With VASP (RPBE), we obtain for Ni3Ru/Ni(111), 0 °C a center of the d band of -1.43 eV, a lowest energy of exchange with the subsurface layer of -0.02 eV, an adsorption energy per adsorbed CO of -1.71 eV and a C–O stretch frequency of on-top CO of 2017 cm⁻¹.

Calculations on tetragonal UAsS (space group P4/nmm, No. 129) with r2SCAN meta-GGA yield a formation energy from the elements of -1.48 eV atom⁻¹.

Calculations on hexagonal NaMgAlF6 (sodium magnesium aluminum fluoride) (space group P-6c2, No. 188) (ion: Na, by: vacancy) with the learned potential PET-MAD (on structures that it relaxed and DFT didn't) yield a Na vacancy migration barrier from a machine-learned potential of 1.11 eV and a 3D percolation barrier for sodium vacancy hopping, computed with a machine-learning force field (MLFF) of 1.17 eV.

With r2SCAN meta-GGA, we obtain for cubic Ba2ZnTeO6 (space group Fm-3m, No. 225) a volume per atom of 13.5 A^3/atom.

With r²SCAN+rVV10, we obtain for tetragonal CaBeGe (calcium beryllium germanide) (space group P4/nmm, No. 129) a volume per atom of 18.4 A^3/atom.

Calculations on MgCd3Se4 on In2PAs at +0.5% strain, cation first with our DFT code (PBE) (remark: positive if it keeps its carrier in the second material) yield a valence-band discontinuity ΔEV of 1.10 eV.

With r2SCAN meta-GGA, we obtain for orthorhombic TbRe2SiC (space group Cmcm, No. 63) a formation energy from the elements of -0.55 eV atom⁻¹.

Calculations on tetragonal HgCd2F6 (mercury cadmium fluoride) (space group I4/mmm, No. 139) with r²SCAN+rVV10 yield a magnetic moment of 0.00 μB per atom.